According to HSE06@PBE, Al2InGa3As6 [P31m] (-0.8% biaxial strain in the (0001) plane) has a calculated minimum vertical band gap of 1.252 eV. According to GGA-PBEsol, ordered Mg0.5Hg0.5Te [P4/mmm] has a ρ_calc of 7.476 g/cm3, an average distance from each atom to its closest neighbor of 2.982 Å, a unit-cell parameter a of 4.217 Å, a unit-cell edge length c of 5.997 Å and an average distance from the Mg site to its 6 nearest neighbors of 2.987 Å. According to MACE-MPA-0 (machine-learned potential), RuNi3SiGe3 [Pm] has a minimum optical phonon frequency ω_min at the Γ point (imaginary modes negative) of 100.8 cm-1. According to PBE0, β-silicon nitride (initialized in the P63/m phase) has a calculated energy band gap of 6.55 eV. In experiments on Si3N4 (amorphous), the band gap is 5.0 eV (298 K). According to GGA-PBEsol, Fe2CoNi [Pmmm] (under uniaxial strain of -1% in the [010] direction) has a magnetic moment per atom of 1.80 μ_B/atom. According to PET-MAD-S 1.6 (machine-learned potential), Al2PAs [C2] has a volume per atom of 21.7 Å^3/atom. At the RPBE level, ordered Mg0.25Cd0.75 [P-6m2] shows an elastic modulus C33 of 65.08 GPa, an elastic modulus C44 of 10.85 GPa, a Poisson's ratio (Hill) of 0.369, a polycrystalline longitudinal sound velocity of 2.837 km/s, a shear sound speed (polycrystalline) of 1.290 km/s and a θ_D from elastic constants of 152.0 K. At the SevenNet-l3i5 (machine-learned potential) level, GaAlSb2 [R3m] (remark: without LO-TO splitting) shows a top zone-centre optical mode of 264 cm-1. At the PBE+D3(BJ) level, MoAsF [R3m] (under uniaxial strain of +1.5% in the [1-100] direction) shows a unit-cell parameter a of 3.063 Å, a unit-cell edge length c of 17.95 Å, a ρ_calc of 6.543 g/cm3, an average distance from each atom to its closest neighbor of 2.303 Å, a shortest As–neighbor distance in the first coordination shell of 2.531 Å and a longest center-to-vertex distance in the As coordination polyhedron of 2.543 Å. At the GGA-PBEsol level, RuW2NbO8 [Cmmm] (remark: doubtful) shows a density of states N(E) averaged over approximately E_F ± 0.4 eV of 0.313 states/eV per atom. At the HSE level, a two-dimensional (2D) nanosheet of ordered In0.75Ga0.25Te shows an ionisation energy of 5.79 eV. According to SevenNet-0 (machine-learned potential), TiMo [R-3m] (remark: doubtful: it relaxed to a cell whose proportions differ from the given one's by over 8%) has a heat of formation of -0.17 eV/atom.